{"formula": "Na4CdOF4", "sg": "P4/mmm", "xc": "G0W0@HSE06", "minimum direct energy gap E_g from HSE06-based G₀W₀ [eV]": 5.07, "difference between the lowest direct and fundamental band gaps (E_dir − E_g) from G₀W₀ on top of HSE06 [eV]": 2.04}
{"formula": "YRhW3O12", "sg": "No. 148", "case": "start: HSE06", "xc": "G0W0@HSE06", "minimum direct energy gap E_g from HSE06-based G₀W₀ [eV]": 5.00, "difference between the lowest direct and fundamental band gaps (E_dir − E_g) from G₀W₀ on top of HSE06 [eV]": 0.02}
{"formula": "Cs10MoAs14O3SI2", "sg": "P1", "case": "start: HSE06", "xc": "G0W0@HSE06", "minimum direct energy gap E_g from HSE06-based G₀W₀ [eV]": 2.50, "difference between the lowest direct and fundamental band gaps (E_dir − E_g) from G₀W₀ on top of HSE06 [eV]": 0.08}
{"formula": "Cs2PbCdO4", "sg": "No. 82", "xc": "G0W0@HSE06", "minimum direct energy gap E_g from HSE06-based G₀W₀ [eV]": 3.19, "difference between the lowest direct and fundamental band gaps (E_dir − E_g) from G₀W₀ on top of HSE06 [eV]": 0.00}
{"formula": "Na6Cd2O2(O2)3", "sg": "No. 187", "xc": "G0W0@HSE06", "minimum direct energy gap E_g from HSE06-based G₀W₀ [eV]": 3.64, "difference between the lowest direct and fundamental band gaps (E_dir − E_g) from G₀W₀ on top of HSE06 [eV]": 0.00}
{"formula": "ordered Cd0.75Zn0.25Te", "sg": "No. 215", "xc": "G0W0@HSE06", "minimum direct energy gap E_g from HSE06-based G₀W₀ [eV]": 2.09, "difference between the lowest direct and fundamental band gaps (E_dir − E_g) from G₀W₀ on top of HSE06 [eV]": 0.00}
{"formula": "CuAu-ordered In0.5Al0.5As", "sg": "No. 115", "xc": "G0W0@HSE06", "minimum direct energy gap E_g from HSE06-based G₀W₀ [eV]": 1.86, "difference between the lowest direct and fundamental band gaps (E_dir − E_g) from G₀W₀ on top of HSE06 [eV]": 0.00}
{"formula": "Na15Sn4ReO18F2", "sg": "P2", "case": "start: HSE06", "xc": "G0W0@HSE06", "minimum direct energy gap E_g from HSE06-based G₀W₀ [eV]": 3.35, "difference between the lowest direct and fundamental band gaps (E_dir − E_g) from G₀W₀ on top of HSE06 [eV]": 0.01}
{"formula": "NaF3", "sg": "No. 166", "xc": "G0W0@HSE06", "minimum direct energy gap E_g from HSE06-based G₀W₀ [eV]": 7.62, "difference between the lowest direct and fundamental band gaps (E_dir − E_g) from G₀W₀ on top of HSE06 [eV]": 0.00}
{"formula": "HgZnF4", "sg": "Cmc21", "xc": "G0W0@HSE06", "minimum direct energy gap E_g from HSE06-based G₀W₀ [eV]": 5.56, "difference between the lowest direct and fundamental band gaps (E_dir − E_g) from G₀W₀ on top of HSE06 [eV]": 0.00}
{"formula": "B3NO6", "sg": "No. 1", "xc": "G0W0@HSE06", "minimum direct energy gap E_g from HSE06-based G₀W₀ [eV]": 5.98, "difference between the lowest direct and fundamental band gaps (E_dir − E_g) from G₀W₀ on top of HSE06 [eV]": 0.00}
{"formula": "Na5Cd4ReO10", "sg": "No. 12", "case": "start: HSE06", "xc": "G0W0@HSE06", "minimum direct energy gap E_g from HSE06-based G₀W₀ [eV]": 3.16, "difference between the lowest direct and fundamental band gaps (E_dir − E_g) from G₀W₀ on top of HSE06 [eV]": 0.16}
{"formula": "Na2CdOF2", "sg": "No. 139", "xc": "G0W0@HSE06", "minimum direct energy gap E_g from HSE06-based G₀W₀ [eV]": 4.63, "difference between the lowest direct and fundamental band gaps (E_dir − E_g) from G₀W₀ on top of HSE06 [eV]": 1.85}
{"formula": "Zr6NS5O21F15", "sg": "No. 1", "case": "start: HSE06", "xc": "G0W0@HSE06", "minimum direct energy gap E_g from HSE06-based G₀W₀ [eV]": 5.79, "difference between the lowest direct and fundamental band gaps (E_dir − E_g) from G₀W₀ on top of HSE06 [eV]": 0.00}
{"formula": "Ruddlesden-Popper dibarium stannate", "xc": "G0W0@HSE06", "minimum direct energy gap E_g from HSE06-based G₀W₀ [eV]": 5.61, "difference between the lowest direct and fundamental band gaps (E_dir − E_g) from G₀W₀ on top of HSE06 [eV]": 0.33}
{"formula": "Rb3SeS2", "sg": "P321", "xc": "G0W0@HSE06", "minimum direct energy gap E_g from HSE06-based G₀W₀ [eV]": 4.10, "difference between the lowest direct and fundamental band gaps (E_dir − E_g) from G₀W₀ on top of HSE06 [eV]": 0.24}